HSE06 gives In4SbBi3 (space group P-43m, No. 215) a ΔH_f of -0.11 eV per atom. PBEsol predicts that ordered Mg0.75Zn0.25GeAs2 (space group P1, No. 1) has a ΔH_f of -0.19 eV per atom. HSE06 gives MgBeSn2P2As2 (space group P1, No. 1) a ΔH_f of -0.31 eV per atom. BEEF-vdW gives ordered VS0.5Se0.5Te (space group P3m1, No. 156) a ΔH_f of -0.54 eV per atom. PBEsol gives YZrCu2In2 (space group P-6m2) a ΔH_f of -0.34 eV per atom. PBEsol predicts that ZrCuAl5 (space group P4/mmm) has a ΔH_f of -0.29 eV per atom. BEEF-vdW predicts that Ag2ZnTiTe4 (space group I-4, No. 82) has a ΔH_f of -0.32 eV per atom. rMS-RPBEl predicts that Zr2AgGa (space group Fm-3m) has a ΔH_f of -0.35 eV per atom.